formula  case  theory  remark  result
amorphous InGaZnO4 with a low mass density of 5.53 g cm⁻³  O atom (bonded to 1 In, 1 Ga and 1 Zn; 2.75 Å from the defect) at an O vacancy holding two H (charge +2; as one H on metal and a hydroxyl; the missing O was bonded to 2 In and 1 Zn; nearest metals In at 2.1 Å, In at 2.1 Å, Zn at 2.6 Å, Zn at 3.6 Å and Zn at 3.6 Å)  HSE06 on r2SCAN geometries  such values missed their lab check; a learned potential made the glass  C_Q(¹⁷O) 5.60 MHz
non-crystalline In–Ga–Zn oxide with [In]:[Ga]:[Zn] = 3:1:1  O atom (bonded to 4 In at 2.13 to 2.30 Å), defect-free, melt-quenched sample 4  HSE06 on r2SCAN geometries  such values missed their lab check; a learned potential made the glass  C_Q(¹⁷O) 2.25 MHz
amorphous indium-gallium oxide (1:1 In:Ga)  O atom (bonded to 3 In and 1 Ga; 3.06 Å from the defect) at an O vacancy holding two H (charge +2; as one H on metal and a hydroxyl; the missing O was bonded to 1 In and 2 Ga; nearest metals Ga at 1.6 Å, In at 2.1 Å, Ga at 2.7 Å, Ga at 3.0 Å and In at 3.2 Å)  r²SCAN  such values missed their lab check; a learned potential made the glass  C_Q(¹⁷O) -4.05 MHz; quadrupolar asymmetry 0.28
non-crystalline In–Ga–Zn oxide with [In]:[Ga]:[Zn] = 3:2:1  O atom (bonded to 2 In, 1 Ga and 1 Zn at 2.01 to 2.15 Å), defect-free, melt-quenched sample 1  r²SCAN  such values missed their lab check; a learned potential made the glass  C_Q(¹⁷O) 1.84 MHz; quadrupolar asymmetry 0.24
non-crystalline In2O3  O atom (bonded to 4 In; 2.61 Å from the defect) at an O vacancy holding two H (charge 0; as two H on metals; the missing O was bonded to 4 In; nearest metals In at 2.0 Å, In at 2.2 Å, In at 2.3 Å, In at 2.6 Å and In at 3.7 Å)  r²SCAN  such values missed their lab check; a learned potential made the glass  C_Q(¹⁷O) 2.10 MHz; quadrupolar asymmetry 0.71
non-crystalline In–Ga–Zn oxide with [In]:[Ga]:[Zn] = 10:1:1  O atom (bonded to 3 In and 1 Zn at 1.99 to 2.23 Å), defect-free, melt-quenched sample 4  r²SCAN  such values missed their lab check; a learned potential made the glass  C_Q(¹⁷O) -2.81 MHz; quadrupolar asymmetry 0.74
non-crystalline In–Ga–Zn oxide with [In]:[Ga]:[Zn] = 1:4:1  O atom (bonded to 2 Ga and 1 Zn; 2.45 Å from the defect) at an O vacancy (charge 0; the missing O was bonded to 3 Ga; nearest metals Ga at 1.4 Å, Ga at 1.6 Å, Ga at 2.1 Å, Ga at 2.8 Å and Ga at 3.4 Å)  r²SCAN  such values missed their lab check; a learned potential made the glass  C_Q(¹⁷O) 5.03 MHz; quadrupolar asymmetry 0.42
non-crystalline In–Ga–Zn oxide with [In]:[Ga]:[Zn] = 1:3:2  O atom (neighbours Ga at 1.86 Å (which has 3 O), Zn at 2.08 Å (4 O), In at 2.29 Å (6 O), In at 2.47 Å (6 O); 2.44 Å from the defect) at an O vacancy holding one H (charge +1; as H on metal; the missing O was bonded to 1 In and 3 Ga; nearest metals Ga at 1.6 Å, Ga at 2.3 Å, In at 2.4 Å, Ga at 2.5 Å and Ga at 3.1 Å)  LAK on r2SCAN geometries  such values missed their lab check; a learned potential made the glass  C_Q(¹⁷O) -1.34 MHz; quadrupolar asymmetry 0.72